Calculations on Al8AsN4P3 (space group Cm) (uniaxial [010] strain of +2.25%) with DFT-HSE06 yield a longest N–X distance (X = first-shell neighbor) of 2.054 Å and an average transverse strain of -0.390 %.
With HSE06+D3, we obtain for C5H13Cl3N2Zn (space group P21) (at 4 GPa) a longest N–X distance (X = first-shell neighbor) of 1.034 Å and a (V − V_0)/V_0 of -15.46 %.
With DFT-r2SCAN, we obtain for Al6As6GaN (space group Cm) (uniaxial [100] strain of +2.4%) a longest N–X distance (X = first-shell neighbor) of 2.179 Å and an average transverse strain of -0.721 %.
With r2SCAN+rVV10, we obtain for C10H10FeN4O10 (space group P-1) a longest N–X distance (X = first-shell neighbor) of 1.368 Å.
Calculations on the hafnium zirconium vanadium nitride HfZr2VN4 (space group Cm) (uniaxial [100] strain of -0.75%) with DFT-PBEsol yield a longest N–X distance (X = first-shell neighbor) of 2.294 Å and an average transverse strain of 0.206 %.
Calculations on C4H5NO4S (space group P-1) with HSE06+D3 yield a longest N–X distance (X = first-shell neighbor) of 1.047 Å.
Calculations on C4H3BrN2 (space group P21/c) (at 4 gigapascals) with r2SCAN+D3(BJ) yield a longest N–X distance (X = first-shell neighbor) of 1.332 Å and a (V − V_0)/V_0 of -16.66 %.
With DFT-PBEsol, we obtain for CKNS (space group Pbcm) (uniaxial [100] strain of +1%) a longest N–X distance (X = first-shell neighbor) of 1.193 Å and an average transverse strain of -0.299 %.
With r2SCAN+D3(BJ), we obtain for C4H4TlI3N2 (space group P-1) (-0.75% uniaxial strain along [010]) a longest N–X distance (X = first-shell neighbor) of 1.333 Å.
Calculations on CN2NbW2 (space group Amm2) (uniaxial [100] strain of -2%) with DFT-r2SCAN yield a longest N–X distance (X = first-shell neighbor) of 2.222 Å and an average transverse strain of 0.450 %.
With DFT-r2SCAN, we obtain for As2Ga3In3N3P (space group P1) (at 1.5 gigapascals) a longest N–X distance (X = first-shell neighbor) of 2.382 Å and a (V − V_0)/V_0 of -1.613 %.
With DFT-r2SCAN, we obtain for the hafnium nitride Hf4N (space group Cmce) a longest N–X distance (X = first-shell neighbor) of 2.226 Å.
Calculations on the zirconium aluminum nitride Zr3AlN (space group Cmcm) (uniaxial [010] strain of +1%) with DFT-r2SCAN yield a longest N–X distance (X = first-shell neighbor) of 2.303 Å and an average transverse strain of -0.251 %.
With DFT-HSE06, we obtain for B3Ga2N5 (space group Cm) (biaxial ε_∥ = -1.5%, (010) plane) a longest N–X distance (X = first-shell neighbor) of 1.673 Å and an out-of-plane strain normal to (010) of 0.654 %.
Calculations on CH3SiNO (space group Pnma) (at 2 gigapascals) with r2SCAN+D3(BJ) yield a longest N–X distance (X = first-shell neighbor) of 1.191 Å and a (V − V_0)/V_0 of -12.41 %.
With DFT-HSE06, we obtain for the bismuth molybdenum nitride BiMoN3 (space group Ama2) (uniaxial [100] strain of +1%) a longest N–X distance (X = first-shell neighbor) of 2.080 Å and an average transverse strain of -0.435 %.
With DFT-r2SCAN, we obtain for C2N5Nb7 (space group Immm) (biaxial ε_∥ = +1%, (010) plane) a longest N–X distance (X = first-shell neighbor) of 2.301 Å and an out-of-plane strain normal to (010) of -0.525 %.
Calculations on the scandium indium nitride Sc3InN4 (space group C2/c) (biaxial ε_∥ = +1.5%, (001) plane) with DFT-r2SCAN yield a longest N–X distance (X = first-shell neighbor) of 2.349 Å and an out-of-plane strain normal to (001) of -0.680 %.
With DFT-r2SCAN, we obtain for AgCNSe (space group Pnnm) (biaxial ε_∥ = -2.4%, (010) plane) a longest N–X distance (X = first-shell neighbor) of 1.170 Å and an out-of-plane strain normal to (010) of 1.678 %.
With HSE06+D3, we obtain for C3H5N9 (space group P-1) (biaxial ε_∥ = -1%, (001) plane) a longest N–X distance (X = first-shell neighbor) of 1.438 Å and an out-of-plane strain normal to (001) of 0.948 %.
With DFT-r2SCAN, we obtain for C2N5Ti7 (space group C2/m) (at 12 gigapascals) a longest N–X distance (X = first-shell neighbor) of 2.128 Å and a (V − V_0)/V_0 of -3.825 %.
With DFT-r2SCAN, we obtain for Zr4N3 (space group Cmmm) (-2.4% biaxial strain in the (001) plane) a longest N–X distance (X = first-shell neighbor) of 2.294 Å and an out-of-plane strain normal to (001) of 1.852 %.
Calculations on C4H5N3O5 (space group P-1) with r2SCAN+D3(BJ) yield a longest N–X distance (X = first-shell neighbor) of 1.353 Å.
With HSE06+D3, we obtain for C8H6N2O2S4 (space group P-1) a longest N–X distance (X = first-shell neighbor) of 1.447 Å.